DFT results

r²SCAN run on InGaAl6P6As2 [Cm] (remark: doubtful: it includes the strain energy of another functional's geometry) finished: formation energy from the elements = -0.6 eV per atom
GGA-PBE run on AlGaP2 [P3m1] finished: formation energy from the elements = -0.5 eV per atom
PET-MAD-S 1.6 (machine-learned potential) run on Ga5AlP2NAs3 [Pm] finished: formation energy from the elements = -0.4 eV per atom
revPBE run on rock salt MgSe [Fm-3m] finished: formation energy from the elements = -1.2 eV per atom [measured: formation enthalpy -272 kJ/mol, or -1.41 eV/atom (NaCl type (B1), 298 K)]
vdW-DF run on Al3GaP2As2 [Pm] finished: formation energy from the elements = -0.6 eV per atom
PET-MAD-S 1.6 (machine-learned potential) run on Pb2TeS [R-3m] finished: formation energy from the elements = -0.6 eV per atom
PET-OMAD-S+D3(BJ) (machine-learned potential) run on MoSeTe [Pm], 2D sheet, 1L finished: formation energy from the elements = -0.3 eV per atom
PET-OMat-S (machine-learned potential) run on Mn3VFe4Co4Si4 [P-43m] finished: formation energy from the elements = -0.4 eV per atom